compound  symmetry  system  theory  remark  result
Ti3Cu  Pm-3m  V substituting for Ti, 1 in 24  AM05  -  density of electronic states g(E) within roughly 0.4 eV on either side of the Fermi level 1.466 states/eV per atom
RuIrO4  No. 65  -  HISS  -  density of electronic states g(E) within roughly 0.4 eV on either side of the Fermi level 0.277 states/eV per atom
O1-NiO2  P-3m1  Se substituting for O, 1 in 18  r²SCAN+D3(BJ)  -  length of lattice vector a 2.799 angstrom; average distance from the impurity site to the 3 nearest atoms 2.280 angstrom
Fe2Ga2S5  No. 194  -  r²SCAN+rVV10  not the ground state  E_form -0.7 eV/atom
Pd5Ag7(100) slab  No. 12  19.3 Å thick  r²SCAN  -  average nearest-neighbor distance 2.799 angstrom; slab thickness between the outermost nuclei 17.85 angstrom; minimum nearest-neighbour distance 2.748 angstrom
ZrRhAl5  No. 123  Zn on the Al site (12-fold site), Zn doping level: 2.5%  r²SCAN  -  length of lattice vector a 4.175 angstrom; unit-cell edge length c 6.749 angstrom; average distance from the impurity site to the 12 nearest atoms 2.906 angstrom; per-atom volume change ΔV/V0 -0.157 %
TiTa2(110) slab  No. 139  9.3 Å thick  vdW-DF-C09  -  specific surface energy 2.6 J/m^2
Ga7PAs2Sb4  No. 44  neutral Ga vacancy (site 6 of 7), 28-site supercell  HSE  -  theoretical widest band gap in the vicinity of the Fermi level 0.570 eV; theoretical gap between the highest occupied and lowest unoccupied levels 0.000 eV
BaNiGa2(001) slab  No. 63  10.6 Å thick  HSE  -  electron work function 3.2 eV
Hf2NbPd15Si3  Cmmm  -  r²SCAN  -  density of electronic states g(E) within roughly 0.4 eV on either side of the Fermi level 0.430 states/eV per atom; alloy formation enthalpy from the P4/mmm parent compounds NbPd5Si and HfPd5Si 2.135 meV atom⁻¹
Ca2Ni2Ga3(001) slab  No. 12  12.3 Å thick  GAM  -  density of electronic states g(E) within roughly 0.2 eV on either side of the Fermi level 0.643 states/eV per atom
α-TeVO4  -  In on the vanadium site, 1-in-8 replacement  r²SCAN+D3(BJ)-ATM  -  total magnetization of the cell 6 μB; highest spin magnetic moment among all atomic sites 0.806 μB